When thermal ALD of Rh on Rh(111) from Rh(acac)3, then AlH3(N(CH3)3) (doses: 10 Pa for 2 s then 100 Pa for 10 s, with 5 s purges, acac: acetylacetonate) is calculated with a mean-field microkinetic model on optB88-vdW//rev-vdW-DF2 (worse than guessing on published processes) (remark: this model missed its lab check; the model has no sink for the precursor's carbon, so any that stays limits growth; the cycles deposit an excess of the co-reactant's metal, with solid Al2O3 favoured; the co-reactant alone keeps depositing its own metal), the net per-cycle Rh growth at 100 °C is 0.013 atoms/nm².